shorted metal-ferroelectric-metal structure of Pca2_1 Hf0.5Zr0.5O2(001) with W(110) as top and bottom electrodes, 8 cation planes thick, ordered alloy, bcc W strained to fit the film, single domain, polarization counted from cubic fluorite, with Si in place of all the outermost cations at its top interface, polarized toward the top interface; LDA on r²SCAN+rVV10 geometries (remark: not checked against measurements); n-type Schottky barrier shift at the top interface with respect to the stoichiometric case -0.59 eV
shorted metal-ferroelectric-metal structure of Pca2_1 Hf0.5Zr0.5O2(111) with Ru(0001) as top and bottom electrodes, 6 cation planes thick, ordered alloy, hcp Ru strained to fit the film, abrupt single-domain model, polarization counted from cubic fluorite, with 1/2 O added and 1/2 H added for each outermost cation at its top interface, polarized toward the top interface; TASK on r²SCAN+rVV10 geometries (remark: not checked against measurements; the film became distorted at an interface); n-type Schottky barrier shift at the top interface with respect to the stoichiometric case 0.68 eV